Computed values

Q: What does HSE06 on r2SCAN geometries give for an O atom (bonded to 1 In, 2 Ga and 1 Zn; 3.74 Å from the defect) at an O vacancy holding one H (charge -1; as H on metal; the missing O was bonded to 1 In, 1 Ga and 2 Zn; nearest metals In at 1.6 Å, Ga at 1.6 Å, Zn at 2.5 Å, Ga at 2.9 Å and Zn at 2.9 Å) in amorphous indium gallium zinc oxide with an atomic ratio of In:Ga:Zn = 1:1:2 (remark: such values missed their lab check; a learned potential made the glass; metals trap two of the electrons, and in HSE06 such forms are almost never as stable as charge +1)?
A: The ¹⁷O quadrupole coupling constant (C_Q) is 2.42 MHz.

Task: estimate the HSE06 on r2SCAN geometries result for an O atom (bonded to 3 In and 1 Zn; 2.96 Å from the defect) at interstitial H (charge +1; as a hydroxyl; nearest metals Zn at 2.3 Å, Ga at 2.5 Å, In at 2.6 Å, In at 3.4 Å and In at 3.4 Å) in amorphous indium gallium zinc oxide with an atomic ratio of In:Ga:Zn = 4:1:1 (remark: such values missed their lab check; a learned potential made the glass; includes a lasting rearrangement of the glass).
Answer: ¹⁷O quadrupole coupling constant (C_Q) 3.45 MHz

Task: estimate the HSE06 on r2SCAN geometries result for an O atom (bonded to 1 In and 2 Ga at 1.90 to 2.16 Å) in amorphous indium gallium zinc oxide with an atomic ratio of In:Ga:Zn = 2:3:1 (defect-free, melt-quenched sample 6) (remark: such values missed their lab check; a learned potential made the glass).
Answer: ¹⁷O quadrupole coupling constant (C_Q) 3.85 MHz

Q: What does LAK on r2SCAN geometries give for an O atom (bonded to 1 In and 2 Ga; 3.95 Å from the defect) at interstitial H (charge -1; as a hydroxyl; nearest metals In at 2.5 Å, In at 2.5 Å, In at 2.5 Å, Ga at 2.9 Å and Ga at 3.1 Å) in In-Ga-O in the amorphous phase (In:Ga at. ratio 1:2) (remark: such values missed their lab check; a learned potential made the glass; metals trap two of the electrons, and in HSE06 such forms are almost never as stable as charge +1; includes a lasting rearrangement of the glass)?
A: The ¹⁷O quadrupole coupling constant (C_Q) is 3.82 MHz.